Calculations on MnRh2Sb (space group I4/mmm) with optB88-vdW yield a formation energy of -0.23 eV atom⁻¹.
Calculations on RbSeO2F (space group P21/m) with SevenNet-0 (machine-learned potential) (remark: without LO-TO splitting) yield a highest optical phonon frequency at Γ of 851 cm^-1.
With DFT (r2SCAN), we obtain for K3CrO4 (space group I-42m) a net spin moment of 0.12 μ_B/atom.
With hybrid DFT (HSE06), we obtain for HfZr2SiC4 (space group P3m1) a computed smallest direct gap of 1.980 eV.
Calculations on xenon (space group P63/mmc) (P = 4.5 GPa) with r2SCAN+D3(BJ) yield a hole effective mass (harmonic mean over directions) of 0.897 m₀.
Calculations on VTaCu6Te8 (space group P-4m2) with TASK yield a hole effective mass (harmonic mean over directions) of 0.480 m₀.
Calculations on InSc3La4O12 (space group P-1) with DFT (PBEsol) yield an average electron effective mass of 1.87 m₀.
Calculations on VHf2S6 (space group R-3) with PBEsol+DMFT yield a largest local d moment surviving at long times in the paramagnet of 1.033 μ_B, a maximum equal-time d-shell moment of 1.904 μ_B and a QP mass enhancement of 1.919.
Calculations on Ir4SiGe (space group Pmn21) with DFT (r2SCAN) yield a cell volume per atom of 13.9 Å3/atom.
Calculations on Ga5NiSc (space group P4/mmm) with hybrid DFT (HSE06) yield a bulk modulus of 95 GPa.
With BEEF-vdW, we obtain for Ti3InN2 (space group P63/mmc) (at 16 GPa) an electronic DOS in a window of about ±0.4 eV centered on the Fermi energy of 0.495 states/eV per atom.
With DFT (r2SCAN), we obtain for H-type lanthanum disilicate (-1.5% [010] uniaxial strain) a lowest Γ-point phonon frequency excluding acoustic modes (imaginary reported as negative) of 52.42 cm^-1, an average high-frequency dielectric constant of 3.475 and a directionally averaged long-wavelength refractive index of 1.864. As measured, unstrained La2Si2O7 (phase not stated) has a refractive index of 1.752 (at 589 nm, least principal value).
With hybrid DFT (HSE06), we obtain for Cd3Au4Sc2 (space group P-3m1) an electronic DOS in a window of about ±0.2 eV centered on the Fermi energy of 0.433 states/eV per atom.
With PBEsol+SOC, we obtain for Ag2Y3La (space group P4/mmm) an electronic DOS in a window of about ±0.2 eV centered on the Fermi energy of 1.150 states/eV per atom.
Calculations on Ni3Fe2V (space group P4/mmm) (biaxially strained by +1.6% in the (001) plane) with DFT (r2SCAN) yield a computed energy band gap of 0.00 eV.
With hybrid DFT (HSE06), we obtain for PtSiCSn (space group Pmm2) (remark: doubtful: it includes the strain energy of another functional's geometry) a formation energy of 0.16 eV atom⁻¹.
Calculations on CuCsBr2I (space group I4/mmm) with DFT (r2SCAN) yield a formation energy of -1.11 eV atom⁻¹.
With HSE06+BSE, we obtain for NaHS (space group P4/nmm) a median optical excitation energy of 6.354 eV.
With PBEsol+U+SOC, we obtain for In3Lu2Ce (space group P4/mmm) an electronic DOS in a window of about ±0.2 eV centered on the Fermi energy of 1.567 states/eV per atom, a maximum local spin moment of 0.634 μ_B and a largest absolute orbital contribution to an atom's magnetic moment of 0.385 μ_B.
Calculations on HgF2 (space group P42/mnm) with hybrid DFT (HSE06) yield a computed energy band gap of 2.08 eV.
With MS-PBEl, we obtain for UNaO4 (space group R-3m) a formation energy of -2.35 eV atom⁻¹.
With HSE12s, we obtain for LuC2 (space group C2/c) a computed energy band gap of 0.00 eV. As measured, LuC2 (I4/mmm) has a band gap of 0 eV (a metal, no gap).
With DFT (PBEsol), we obtain for SnAuZr (space group P-6m2) a cell volume per atom of 20.1 Å3/atom.
Calculations on Zn6TiLu5 (space group Immm) (same cell size and shape as Y5TiZn6) with PBEsol+DMFT (remark: doubtful: the result may owe much to the strain of another method's geometry) yield a largest local d moment surviving at long times in the paramagnet of 1.234 μ_B and a maximum equal-time d-shell moment of 2.006 μ_B.
Calculations on In3Al4P4Bi3 (space group R3m) with DFT (r2SCAN) yield a crystallographic density D_x of 5.197 g/cm^3, an avg. NN distance r_NN of 2.551 Å, an a-axis lattice constant of 3.810 Å, a c lattice constant of 91.73 Å and a ⟨d_NN⟩ (Bi site, 4-fold coordination) of 3.280 Å.
Calculations on Li5PSe (space group P4/mmm) with DFT (r2SCAN) yield a computed energy band gap of 1.72 eV.
Calculations on Zn4CoHf5 (space group P4/mmm) with DFT (r2SCAN) yield a cell volume per atom of 17.2 Å3/atom.
With MS-B86bl, we obtain for Ir3Pd2 (space group I4/mmm) an electronic DOS in a window of about ±0.2 eV centered on the Fermi energy of 1.344 states/eV per atom.
With RPA@r2SCAN, we obtain for SnBa (space group P63/mmc) a formation energy of -0.54 eV atom⁻¹.
With DFT (PBEsol), we obtain for WRu4 (space group I4/m) a second-order elastic constant C33 of 489.7 GPa, a second-order elastic constant C44 of 226.9 GPa, a Poisson's ratio (Voigt–Reuss–Hill average) of 0.279, a polycrystalline P-wave velocity of 6.348 km/s, a polycrystalline shear wave velocity of 3.516 km/s and a θ_D^el of 485.6 K.
Calculations on thallium lead iodide (space group Cmcm) with MACE-MPA-0 (machine-learned potential) yield a formation energy of -0.82 eV atom⁻¹.
With DFT (r2SCAN), we obtain for TiCu3 (space group Pmmn) a reflectance at 589 nm of 52.70 %, a n(589 nm) of 2.971, an extinction coefficient at 589 nm of 3.059, a n(193 nm) of 1.248 and an extinction coefficient at 193 nm of 1.698.